First-principles data

MgYAu4 in F-43m by hybrid DFT (HSE06) → formation energy per atom -0.53 eV per atom
MnRh2 in C2/m by BLYP (remark: not the ground state; doubtful: it includes the strain energy of another functional's geometry) → formation energy per atom -0.11 eV per atom
Sn2CGe in P63mc by DFT (PBEsol) → formation energy per atom 0.65 eV per atom
Pt5AuIn2 in I4/mmm by r2SCAN+SOC → formation energy per atom -0.37 eV per atom
WMoGe4 in Cmmm by DFT (LDA) → formation energy per atom -0.13 eV per atom
PRhF6 in R-3 by SevenNet-0 (machine-learned potential) → formation energy per atom -1.82 eV per atom
CsTaO3 in Cmmm by DFT (PBEsol) → formation energy per atom -2.56 eV per atom
PbBiO2F in P21/m by SevenNet-0 (machine-learned potential) → formation energy per atom -1.58 eV per atom
NaLiNb2S4 in P-3m1 by hybrid DFT (HSE06) → formation energy per atom -1.44 eV per atom
ZrAu in P4/nmm by DFT (r2SCAN) → formation energy per atom -0.61 eV per atom
ZrSiO4 in P63mc by DFT (r2SCAN) → formation energy per atom -3.25 eV per atom [experiment: ZrSiO4 (phase not stated): formation enthalpy = -484 kcal/mol (298 K)]
L10 TiGa in P4/mmm by PET-MAD-S 1.6 (machine-learned potential) → formation energy per atom -0.54 eV per atom
HfPtCu2 in P4/mmm by RPA@r2SCAN → formation energy per atom -0.32 eV per atom
BaLa2O2 in I4/mmm by DFT (PBEsol) → formation energy per atom -2.23 eV per atom
CaZnO2 in Cmcm by hybrid DFT (HSE06) → formation energy per atom -2.19 eV per atom
Rb2PdF3I in Amm2 by PET-MAD-S 1.6+D3(BJ) (machine-learned potential) → formation energy per atom -2.15 eV per atom